Formula & Symmetry & Method & Result \\
\hline
NdTiGe & P4/nmm & r2SCAN & imaginary part of the dielectric constant due to interband transitions at 0.5 eV 11; imaginary part of the dielectric constant due to interband transitions at 0.75 eV 22; imaginary part of the dielectric constant due to interband transitions at 1 eV 19; imaginary part of the dielectric constant due to interband transitions at 1.25 eV 15; imaginary part of the dielectric constant due to interband transitions at 1.5 eV 14; imaginary part of the dielectric constant due to interband transitions at 2 eV 17 \\
TiMn₂AlC₂ & P6₃/mmc & r2SCAN & imaginary part of the dielectric constant due to interband transitions at 0.5 eV 29; imaginary part of the dielectric constant due to interband transitions at 0.75 eV 23; imaginary part of the dielectric constant due to interband transitions at 1 eV 29; imaginary part of the dielectric constant due to interband transitions at 1.25 eV 24; imaginary part of the dielectric constant due to interband transitions at 1.5 eV 23; imaginary part of the dielectric constant due to interband transitions at 2 eV 23 \\
La₂MgNi₄Si₃ & P4̄m2 & r2SCAN & imaginary part of the dielectric constant due to interband transitions at 3 eV 10; imaginary part of the dielectric constant due to interband transitions at 5 eV 9.2 \\
Pt₂Cu₃Ga & C2/c & r2SCAN & imaginary part of the dielectric constant due to interband transitions at 3 eV 9.0; imaginary part of the dielectric constant due to interband transitions at 5 eV 6.4 \\
Au₂P₃ & C2/m & r2SCAN & imaginary part of the dielectric constant due to interband transitions at 3 eV 15; imaginary part of the dielectric constant due to interband transitions at 5 eV 13 \\
ThNi2H2 & P6/mmm & r2SCAN & imaginary part of the dielectric constant due to interband transitions at 3 eV 7.9; imaginary part of the dielectric constant due to interband transitions at 5 eV 8.2 \\
Ca₃Ag₉Ga₂ & Immm & r2SCAN & imaginary part of the dielectric constant due to interband transitions at 0.5 eV 102; imaginary part of the dielectric constant due to interband transitions at 0.75 eV 79; imaginary part of the dielectric constant due to interband transitions at 1 eV 48; imaginary part of the dielectric constant due to interband transitions at 1.25 eV 28; imaginary part of the dielectric constant due to interband transitions at 1.5 eV 19; imaginary part of the dielectric constant due to interband transitions at 2 eV 11 \\
ScCd7 & Cmcm & r2SCAN & imaginary part of the dielectric constant due to interband transitions at 3 eV 16; imaginary part of the dielectric constant due to interband transitions at 5 eV 2.3 \\
Rb₉Au₃O₂ & P3̄m1 & r2SCAN & imaginary part of the dielectric constant due to interband transitions at 0.5 eV 10; imaginary part of the dielectric constant due to interband transitions at 0.75 eV 4.3; imaginary part of the dielectric constant due to interband transitions at 1 eV 2.7; imaginary part of the dielectric constant due to interband transitions at 1.25 eV 1.5; imaginary part of the dielectric constant due to interband transitions at 1.5 eV 1.1; imaginary part of the dielectric constant due to interband transitions at 2 eV 1.1 \\
YPtIn₅ & P4/mmm & r2SCAN & imaginary part of the dielectric constant due to interband transitions at 0.5 eV 43; imaginary part of the dielectric constant due to interband transitions at 0.75 eV 36; imaginary part of the dielectric constant due to interband transitions at 1 eV 29; imaginary part of the dielectric constant due to interband transitions at 1.25 eV 27; imaginary part of the dielectric constant due to interband transitions at 1.5 eV 25; imaginary part of the dielectric constant due to interband transitions at 2 eV 28 \\
BaCaCuTe₃ & Cmcm & r2SCAN+rVV10 & imaginary part of the dielectric constant due to interband transitions at 3 eV 1.3; imaginary part of the dielectric constant due to interband transitions at 5 eV 7.9 \\
Ba₂RhPt₃As₄ & P4̄m2 & r2SCAN & imaginary part of the dielectric constant due to interband transitions at 0.5 eV 38; imaginary part of the dielectric constant due to interband transitions at 0.75 eV 22; imaginary part of the dielectric constant due to interband transitions at 1 eV 22; imaginary part of the dielectric constant due to interband transitions at 1.25 eV 20; imaginary part of the dielectric constant due to interband transitions at 1.5 eV 21; imaginary part of the dielectric constant due to interband transitions at 2 eV 9.6 \\
NiCuSn₂ & P2₁/m & r2SCAN & imaginary part of the dielectric constant due to interband transitions at 3 eV 16; imaginary part of the dielectric constant due to interband transitions at 5 eV 7.6 \\
Sc₄RhPt₂Zn & R3̄m & r2SCAN & imaginary part of the dielectric constant due to interband transitions at 3 eV 6.2; imaginary part of the dielectric constant due to interband transitions at 5 eV 12 \\
MgNi5Ga2 & I4/mmm & r2SCAN & imaginary part of the dielectric constant due to interband transitions at 0.5 eV 63; imaginary part of the dielectric constant due to interband transitions at 0.75 eV 39; imaginary part of the dielectric constant due to interband transitions at 1 eV 26; imaginary part of the dielectric constant due to interband transitions at 1.25 eV 20; imaginary part of the dielectric constant due to interband transitions at 1.5 eV 18; imaginary part of the dielectric constant due to interband transitions at 2 eV 15 \\
Ba₂Pt₄Sb₃As & P4̄m2 & r2SCAN & imaginary part of the dielectric constant due to interband transitions at 3 eV 8.3; imaginary part of the dielectric constant due to interband transitions at 5 eV 7.9 \\
Mg₂Pd₅Bi & I4/mmm & r2SCAN & imaginary part of the dielectric constant due to interband transitions at 0.5 eV 65; imaginary part of the dielectric constant due to interband transitions at 0.75 eV 53; imaginary part of the dielectric constant due to interband transitions at 1 eV 47; imaginary part of the dielectric constant due to interband transitions at 1.25 eV 26; imaginary part of the dielectric constant due to interband transitions at 1.5 eV 23; imaginary part of the dielectric constant due to interband transitions at 2 eV 19 \\
Ti₄Nb₃Sn & P4/mmm & r2SCAN & imaginary part of the dielectric constant due to interband transitions at 0.5 eV 91; imaginary part of the dielectric constant due to interband transitions at 0.75 eV 82; imaginary part of the dielectric constant due to interband transitions at 1 eV 54; imaginary part of the dielectric constant due to interband transitions at 1.25 eV 40; imaginary part of the dielectric constant due to interband transitions at 1.5 eV 35; imaginary part of the dielectric constant due to interband transitions at 2 eV 20 \\
Nb₂GeB & P6₃/mmc & r2SCAN & imaginary part of the dielectric constant due to interband transitions at 0.5 eV 21; imaginary part of the dielectric constant due to interband transitions at 0.75 eV 20; imaginary part of the dielectric constant due to interband transitions at 1 eV 18; imaginary part of the dielectric constant due to interband transitions at 1.25 eV 19; imaginary part of the dielectric constant due to interband transitions at 1.5 eV 20; imaginary part of the dielectric constant due to interband transitions at 2 eV 17 \\
Ti₄CP₂N & P3̄m1 & r2SCAN & imaginary part of the dielectric constant due to interband transitions at 3 eV 14; imaginary part of the dielectric constant due to interband transitions at 5 eV 9.9 \\
LaMg₂Cu₂Sn₂ & R3̄m & r2SCAN & imaginary part of the dielectric constant due to interband transitions at 0.5 eV 3.6; imaginary part of the dielectric constant due to interband transitions at 0.75 eV 9.4; imaginary part of the dielectric constant due to interband transitions at 1 eV 18; imaginary part of the dielectric constant due to interband transitions at 1.25 eV 26; imaginary part of the dielectric constant due to interband transitions at 1.5 eV 25; imaginary part of the dielectric constant due to interband transitions at 2 eV 12 \\
Ni₃Ge & I4/mmm & r2SCAN & imaginary part of the dielectric constant due to interband transitions at 3 eV 8.2; imaginary part of the dielectric constant due to interband transitions at 5 eV 8.1 \\
ZrPt₂ & I4/mmm & r2SCAN & imaginary part of the dielectric constant due to interband transitions at 0.5 eV 24; imaginary part of the dielectric constant due to interband transitions at 0.75 eV 20; imaginary part of the dielectric constant due to interband transitions at 1 eV 22; imaginary part of the dielectric constant due to interband transitions at 1.25 eV 26; imaginary part of the dielectric constant due to interband transitions at 1.5 eV 21; imaginary part of the dielectric constant due to interband transitions at 2 eV 12 \\
FeRhPd₆ & P4/mmm & r2SCAN & imaginary part of the dielectric constant due to interband transitions at 0.5 eV 90; imaginary part of the dielectric constant due to interband transitions at 0.75 eV 65; imaginary part of the dielectric constant due to interband transitions at 1 eV 53; imaginary part of the dielectric constant due to interband transitions at 1.25 eV 45; imaginary part of the dielectric constant due to interband transitions at 1.5 eV 37; imaginary part of the dielectric constant due to interband transitions at 2 eV 27 \\
TaWTe₄ & Cm & r2SCAN+rVV10 & imaginary part of the dielectric constant due to interband transitions at 0.5 eV 17; imaginary part of the dielectric constant due to interband transitions at 0.75 eV 19; imaginary part of the dielectric constant due to interband transitions at 1 eV 18; imaginary part of the dielectric constant due to interband transitions at 1.25 eV 13; imaginary part of the dielectric constant due to interband transitions at 1.5 eV 10; imaginary part of the dielectric constant due to interband transitions at 2 eV 8.9 \\
La₂IrCu & Amm2 & r2SCAN & imaginary part of the dielectric constant due to interband transitions at 0.5 eV 56; imaginary part of the dielectric constant due to interband transitions at 0.75 eV 29; imaginary part of the dielectric constant due to interband transitions at 1 eV 18; imaginary part of the dielectric constant due to interband transitions at 1.25 eV 12; imaginary part of the dielectric constant due to interband transitions at 1.5 eV 18; imaginary part of the dielectric constant due to interband transitions at 2 eV 21 \\
Y₂ScZn₆ & P6/mmm & r2SCAN & imaginary part of the dielectric constant due to interband transitions at 3 eV 6.7; imaginary part of the dielectric constant due to interband transitions at 5 eV 9.4 \\
ScMnCoC₂ & I4̄m2 & r2SCAN & imaginary part of the dielectric constant due to interband transitions at 0.5 eV 25; imaginary part of the dielectric constant due to interband transitions at 0.75 eV 29; imaginary part of the dielectric constant due to interband transitions at 1 eV 24; imaginary part of the dielectric constant due to interband transitions at 1.25 eV 18; imaginary part of the dielectric constant due to interband transitions at 1.5 eV 21; imaginary part of the dielectric constant due to interband transitions at 2 eV 20 \\
Ca₄Ga₃Ge & Pmm2 & r2SCAN & imaginary part of the dielectric constant due to interband transitions at 0.5 eV 16; imaginary part of the dielectric constant due to interband transitions at 0.75 eV 11; imaginary part of the dielectric constant due to interband transitions at 1 eV 14; imaginary part of the dielectric constant due to interband transitions at 1.25 eV 17; imaginary part of the dielectric constant due to interband transitions at 1.5 eV 17; imaginary part of the dielectric constant due to interband transitions at 2 eV 18 \\
PtZnSn & Pnma & r2SCAN & imaginary part of the dielectric constant due to interband transitions at 0.5 eV 90; imaginary part of the dielectric constant due to interband transitions at 0.75 eV 71; imaginary part of the dielectric constant due to interband transitions at 1 eV 37; imaginary part of the dielectric constant due to interband transitions at 1.25 eV 21; imaginary part of the dielectric constant due to interband transitions at 1.5 eV 15; imaginary part of the dielectric constant due to interband transitions at 2 eV 7.2 \\
Sc₄Cu₃Au₂ & C2/m & r2SCAN & imaginary part of the dielectric constant due to interband transitions at 0.5 eV 80; imaginary part of the dielectric constant due to interband transitions at 0.75 eV 40; imaginary part of the dielectric constant due to interband transitions at 1 eV 30; imaginary part of the dielectric constant due to interband transitions at 1.25 eV 21; imaginary part of the dielectric constant due to interband transitions at 1.5 eV 17; imaginary part of the dielectric constant due to interband transitions at 2 eV 11 \\
LiCu3MnSe4 & P-43m & r2SCAN & imaginary part of the dielectric constant due to interband transitions at 0.5 eV 32; imaginary part of the dielectric constant due to interband transitions at 0.75 eV 11; imaginary part of the dielectric constant due to interband transitions at 1 eV 4.2; imaginary part of the dielectric constant due to interband transitions at 1.25 eV 1.4; imaginary part of the dielectric constant due to interband transitions at 1.5 eV 0.90; imaginary part of the dielectric constant due to interband transitions at 2 eV 1.5 \\